gaseous IrCp(CO), name: carbonyl(cyclopentadienyl)iridium by ωB97M-V without VV10//ωB97X-D3(BJ) (remark: not checked against measurements; a ground state's spin is unsure) → α_iso (static, electronic) 16.0 Å³
gaseous SnMeF3, name: trifluoro(methyl)tin by ωB97M-V without VV10//ωB97X-D3(BJ) (remark: not checked against measurements) → α_iso (static, electronic) 7.03 Å³
gaseous HfH2F2, name: difluorodihydridohafnium by ωB97M-V without VV10//ωB97X-D3(BJ) (remark: not checked against measurements) → α_iso (static, electronic) 6.18 Å³
gaseous GaCl2(NH2), name: amidodichlorogallium by ωB97M-V without VV10//ωB97X-D3(BJ) (remark: not checked against measurements) → α_iso (static, electronic) 9.50 Å³
gaseous CN, name: cyano radical by ωB97M-V without VV10//ωB97X-D3(BJ) (remark: not checked against measurements) → α_iso (static, electronic) 3.26 Å³
gaseous Rh(CO)(CNMe), name: carbonyl(methyl isocyanide)rhodium by ωB97M-V without VV10//ωB97X-D3(BJ) (remark: not checked against measurements) → α_iso (static, electronic) 14.7 Å³
gaseous GeF(dmamp), name: (1-dimethylamino-2-methyl-2-propoxo)fluorogermanium by ωB97M-V without VV10//ωB97X-D3(BJ) (remark: not checked against measurements) → α_iso (static, electronic) 17.2 Å³
gaseous CdF, name: cadmium monofluoride by ωB97M-V without VV10//ωB97X-D3(BJ) (remark: not checked against measurements) → α_iso (static, electronic) 6.13 Å³
gaseous PdCl2(PMe3), name: dichloro(trimethylphosphine)palladium by ωB97M-V without VV10//ωB97X-D3(BJ) (remark: not checked against measurements) → α_iso (static, electronic) 18.8 Å³
gaseous MnH(CO)4, name: tetracarbonylhydridomanganese by ωB97M-V without VV10//ωB97X-D3(BJ) (remark: not checked against measurements) → α_iso (static, electronic) 13.5 Å³
gaseous Ge(OEt), name: ethoxogermanium by ωB97M-V without VV10//ωB97X-D3(BJ) (remark: not checked against measurements) → α_iso (static, electronic) 10.3 Å³
gaseous Mg(SH), name: (sulfanyl)magnesium by ωB97M-V without VV10//ωB97X-D3(BJ) (remark: not checked against measurements) → α_iso (static, electronic) 11.3 Å³
gaseous PtCl2, name: platinum dichloride by ωB97M-V without VV10//ωB97X-D3(BJ) (remark: not checked against measurements) → α_iso (static, electronic) 10.4 Å³
gaseous OEt, name: ethoxyl radical by ωB97M-V without VV10//ωB97X-D3(BJ) (remark: not checked against measurements; a structure keeps a stray imaginary mode) → α_iso (static, electronic) 4.85 Å³
gaseous SnF4(NHMe2), name: (dimethylamine)tetrafluorotin by ωB97M-V without VV10//ωB97X-D3(BJ) (remark: not checked against measurements) → α_iso (static, electronic) 10.2 Å³
gaseous RhHCl, name: chlorohydridorhodium by ωB97M-V without VV10//ωB97X-D3(BJ) (remark: not checked against measurements) → α_iso (static, electronic) 7.48 Å³
gaseous Ge(OMe), name: methoxogermanium by ωB97M-V without VV10//ωB97X-D3(BJ) (remark: not checked against measurements) → α_iso (static, electronic) 8.39 Å³
gaseous WO2Cl, name: chlorodioxotungsten by ωB97M-V without VV10//ωB97X-D3(BJ) (remark: not checked against measurements) → α_iso (static, electronic) 8.52 Å³
gaseous iPr-fmd, name: the neutral radical of the N,N'-diisopropylformamidinato ligand by ωB97M-V without VV10//ωB97X-D3(BJ) (remark: not checked against measurements) → α_iso (static, electronic) 16.7 Å³
gaseous Si(NCO), name: (isocyanato)silicon by ωB97M-V without VV10//ωB97X-D3(BJ) (remark: not checked against measurements) → α_iso (static, electronic) 9.06 Å³
gaseous CF3CHF, name: 1,2,2,2-tetrafluoroethyl radical by ωB97M-V without VV10//ωB97X-D3(BJ) (remark: not checked against measurements) → α_iso (static, electronic) 4.48 Å³
gaseous IrOCl, name: chlorooxoiridium by ωB97M-V without VV10//ωB97X-D3(BJ) (remark: not checked against measurements) → α_iso (static, electronic) 8.06 Å³
gaseous Te(SMe)2, name: bis(methanethiolato)tellurium by ωB97M-V without VV10//ωB97X-D3(BJ) (remark: not checked against measurements) → α_iso (static, electronic) 16.7 Å³
gaseous ZnEt2(py), name: diethyl(pyridine)zinc by ωB97M-V without VV10//ωB97X-D3(BJ) (remark: not checked against measurements) → α_iso (static, electronic) 21.1 Å³